Calculated properties

* hydroxylated m-ZrO2(001) slab with 7.5 bridge-bonded OH per nm² of surface, Zr atom (in C9H24N3Zr; bonded to 3 N, and to 3 O of the surface) of the adsorbed product of the step O-H* + Zr(NEtMe)4 → O-Zr(NEtMe)3* + HNEtMe, coverage 0.93 per nm²: PBEsol ΔSCF on r²SCAN+rVV10 geometries (remark: its lab check passed, but had no case like this; the product may have lower forms; less sure for a transition metal in a compound) Zr 3d5/2 core-level shift with respect to the substrate line -0.91 eV